Simulation summary

With PBEsol on r2SCAN geometries, we obtain for Cu on Si's site in Ti5Si3 (space group P63/mcm) (rich limits set by the pure elements or spontaneous vacancies, ignoring other compounds) (remark: not checked against measurements) a solution energy of Cu under Ti-rich conditions, relative to bulk Cu of 0.06 eV and a solution energy of Cu under Si-rich conditions, relative to bulk Cu of 2.30 eV.
Calculations on Pd replacing Al in TiAl₃ (space group I4/mmm, tetragonal) (the lowest of the inequivalent sites, rich limits set by the pure elements or spontaneous vacancies, ignoring other compounds) with RPBE on r2SCAN geometries (remark: not checked against measurements) yield a solution energy of Pd under Ti-rich conditions, relative to bulk Pd of -0.75 eV and a solution energy of Pd under Al-rich conditions, relative to bulk Pd of -0.23 eV.
With RPBE on r2SCAN geometries, we obtain for Cu replacing N in Ta₄N₃ (space group I4/mmm, tetragonal) (an ordered alloy, the lowest of the inequivalent sites, rich limits set by the pure elements or spontaneous vacancies, ignoring other compounds) (remark: not checked against measurements) a solution energy of Cu under Ta-rich conditions, relative to bulk Cu of 3.62 eV and a solution energy of Cu under N-rich conditions, relative to bulk Cu of 3.73 eV.
Calculations on Ti on W's site in W2C (space group P-31m) with PBEsol on r2SCAN geometries (remark: not checked against measurements) yield a solution energy of Ti relative to bulk Ti and bulk W of -1.84 eV.
Calculations on one He atom in amorphous Si2N2O (at one cell's lowest site, centred 2.75 Å from the nearest atom of the undisturbed glass, closest contact He to O 2.76 Å) with r2SCAN on r2SCAN+rVV10 geometries (remark: not checked against measurements; a learned potential made the glass) yield a gas insertion energy E_ins (w.r.t. the free gas, negative for binding) of 0.03 eV.
Calculations on one CO2 molecule in amorphous SiO2 (at one cell's lowest site, centred 3.09 Å from the nearest atom of the undisturbed glass, closest contact C to O 3.06 Å) with r2SCAN on r2SCAN+rVV10 geometries (remark: not checked against measurements; a learned potential made the glass) yield a gas insertion energy E_ins (w.r.t. the free gas, negative for binding) of -0.17 eV.
Calculations on Cu replacing Ta in Ta₂C (space group P-3m1, trigonal) (rich limits set by the pure elements or spontaneous vacancies, ignoring other compounds) with DFT-r2SCAN (remark: not checked against measurements) yield a solution energy of Cu under Ta-rich conditions, relative to bulk Cu of 3.47 eV and a solution energy of Cu under C-rich conditions, relative to bulk Cu of 2.38 eV.
With PBEsol on r2SCAN geometries, we obtain for Cu on Ti's site in TiC (space group Fm-3m) (remark: not checked against measurements) a solution energy of Cu relative to bulk Cu and bulk Ti of 6.43 eV.